{"compound": "orthorhombic TiHfSn₂O₆", "space_group": "Amm2, no. 38", "system": "+1.2% uniaxial strain parallel to [001]", "method": "PBEsol", "distance from oxygen to the furthest atom in its first coordination sphere [Å]": 2.199, "average Poisson strain [%]": -0.248}
{"compound": "CsCl-type PdLi", "space_group": "Pm-3m", "system": "-1% biaxial strain in the (001) plane", "method": "PBEsol", "density of electronic states g(E) within roughly 0.2 eV on either side of the Fermi level [states/eV per atom]": 0.347, "⟨vF⟩ [10⁵ m/s]": 7.467, "E(ε) − E(0) [meV per atom]": 0.633, "average in-plane normal stress (+ tensile, − compressive) [GPa]": -0.659}